First-principles data

crystal & symmetry & theory & result \\
\hline
Rb2MgICl3 & Immm, orthorhombic & r²SCAN & mean distance from Cl to its nearest neighbour 2.516 Å \\
Cs2Be2Br5Cl & Cm & r²SCAN & mean distance from Cl to its nearest neighbour 2.053 Å; mean distance from Br to its nearest neighbour 2.168 Å \\
KTlCu2Br2Cl2 & C2, monoclinic & r²SCAN & mean distance from Cl to its nearest neighbour 2.127 Å; mean distance from Br to its nearest neighbour 2.259 Å \\
RbAlBr3Cl3 & P1, triclinic & r²SCAN & mean distance from Cl to its nearest neighbour 2.172 Å \\
Cs2CaICl3 & Immm & r²SCAN & mean distance from Cl to its nearest neighbour 2.725 Å \\
FrPtClF5 & Cm, monoclinic & PBEsol & mean distance from Cl to its nearest neighbour 2.231 Å \\
Rh3P3I4Cl2 & Cm, monoclinic & r²SCAN+D3(BJ) & mean distance from Cl to its nearest neighbour 2.297 Å; mean distance from I to its nearest neighbour 2.597 Å \\
W2O2ClF5 & C2/m, monoclinic & r²SCAN+rVV10 & mean distance from Cl to its nearest neighbour 2.424 Å \\
Rb2MgI3Cl & Immm, orthorhombic & r²SCAN & mean distance from Cl to its nearest neighbour 2.498 Å \\
Cs2Sn2Br5Cl & Pmc21 & r²SCAN & mean distance from Cl to its nearest neighbour 2.913 Å \\
K2HgBr2Cl2 & C2/m, monoclinic & r²SCAN & mean distance from Cl to its nearest neighbour 2.460 Å; mean distance from Br to its nearest neighbour 3.021 Å \\
Cs2ThBr3Cl2I & Fmm2, orthorhombic & r²SCAN & mean distance from Cl to its nearest neighbour 2.662 Å \\